First-principles data

Compound & Space group & Case & Method & E_surf [J m⁻²] \\
\hline
barium beryllium oxide (Ba3BeO4) & R-3c & (11-26) slab & r²SCAN & 0.74 \\